DFT results

crystal; system; functional; remark; computed mean energy of the majority-spin Nb d level in the gap (above the valence band edge) [eV]; computed bottom of the majority-spin Nb d level in the gap (above the valence band edge) [eV]; computed top of the majority-spin Nb d level in the gap (above the valence band edge) [eV]; filling of the majority-spin Nb d level in the gap [%]; share on Nb of the majority-spin Nb d level in the gap [%]
substitutionally Nb-doped MgZnO2 (Pmc21, 12.5% of Zn sites, 2.6×10²¹ cm⁻³); ordered alloy, periodic neutral dopants, undoped r2SCAN lattice parameters, site sym. m, w/o SOC; HSE06 on r2SCAN geometries; "not checked against measurements; the host is distorted throughout the cell; another form is close in energy, and other methods may prefer it"; 3.31; 3.29; 3.33; 100; 79